Compound	Symmetry	System	Functional	Remark	Result
fluorinated wurtzite ZnO (10-10) surface with an F coverage of 11.9 nm⁻²	-	ligand transfer F* + CH3COOH → CH3COO* + HF, which hands CH3COO to a top Zn atom (originally bonded to 4 F and 1 O), 1.34 nm² cell	transition-state theory on RPBE//r2SCAN+rVV10	r2SCAN+rVV10 missed its lab check on barriers; a lower path may exist; the surface is metastable, as it has a lower form	lg(r/s⁻¹) per free surface site at 250 °C, starting from the gas at a pressure of 1 Torr -5.3; lg(r/s⁻¹) per free surface site at 350 °C, starting from the gas at a pressure of 1 Torr -4.5
Sn-doped GaSb (F-43m, 2.7×10²⁰ cm⁻³, 1.56% of Ga sites substituted)	-	periodic array of neutral dopants, at the undoped r2SCAN+rVV10 lattice, no spin-orbit coupling	LAK on r2SCAN geometries	not checked against measurements	shift of the lowest split CBM level upon doping -0.049 eV; spectral weight of the lowest level formed by splitting of the conduction band edge E_c 77 %; ΔE of the second-lowest split CBM level (doped minus undoped) 0.030 eV; fraction of conduction-band-edge spectral weight in the second lowest of the split levels 21 %
S adsorbed on clean Cu(100), coverage 11.8 nm⁻²	-	reaction H2S(g) → S(surface) + H2(g), 1.01 nm² cell	r2SCAN+rVV10	this method missed its lab check; a rebuilt layer, which a real surface needn't reach	coverage-averaged reaction energy, 0 → this coverage -1.02 eV
fluorinated anatase TiO2(001), with 4.7 terminal F per nm², after adsorbing 0.8 HF per nm²	-	1.28 nm² cell	r2SCAN+rVV10	a rebuilt layer, which a real surface needn't reach; from a provisional projection	⟨ICOHP⟩ of F–Ti bonds, added F bound to 2 Ti -3.22 eV; mean fluorine–titanium bond order (ICOBI) for added fluorine bound to 2 Ti 0.39
the reaction Al(CH3)2Cl* → Al(CH3)Cl* + CH3* on Al-terminated γ-TiAl(110) precovered with 4.4 N(CH3)2 per nm²	-	1.37 nm² cell	harmonic transition-state theory on rev-vdW-DF2	this method missed its lab check on clean surfaces' barriers; may be too fast, as any rise to the separated fragments isn't counted	log₁₀ of the forward rate constant k_f (s⁻¹) at 200 °C -2.2; log₁₀ of the forward rate constant k_f (s⁻¹) at 300 °C -0.1; log₁₀ of the forward rate constant k_f (s⁻¹) at 400 °C 1.3; log10 of the reactive uptake coefficient at 300 °C, excluding site blocking by the layer -13.0
ordered Hf0.5Zr0.5O2	#7	Y-La pair (YZr–LaHf), polar orthorhombic phase, Hf and Zr in alternate (001) planes, charge -1, spin 1/2, about C1 symmetry, nucleus: Zr with 7 O at 2.04 to 2.22 Å, 3.19 Å from the atom with the most spin	DFT-HSE06	this charge is never the stable one; the defect's images may have set the spin's place	quadrupole interaction constant eQV_zz/h for zirconium-91 19.0 MHz; EFG asymmetry parameter η 0.55; spin density integrated over the atom's Voronoi cell -0.006 electrons; local s-channel spin population (PAW-sphere projection) -0.001 electrons; N_d↑ − N_d↓ in the atom's PAW sphere -0.005 electrons
2H-stacked MoS2 (P63/mmc) in which chlorine substitutes for 2.08% of the sulfur atoms (impurity density 7.7×10²⁰ cm⁻³)	-	bulk layered crystal, periodic array of neutral dopants, at the undoped r2SCAN+rVV10 lattice, site symmetry m, no spin-orbit coupling	LAK on r2SCAN+rVV10 geometries	not checked against measurements; another form is close in energy, and other methods may prefer it	total magnetization per dopant atom 1 μB; spin magnetic moment at the Cl site 0.07 μB; magnetic moment on the neighbours of Cl 0.96 μB
α-cristobalite SiO2(101) surface with 4.9 single silanol groups per nm²	-	band of the Hf-O stretch of OH bonded to Hf (one mode per cell) at the reacting site after the step Hf-O-H* + AlMe3 → Hf-O-AlMe2* + CH4 (earlier: HfCl4 binds at O-H and loses Cl as HCl, then H2O replaces the grafted group's Cl with OH, releasing HCl (three times)), 1.6 nm² cell	rev-vdW-DF2	the product may have lower forms	average length of the stretching bonds 1.988 Å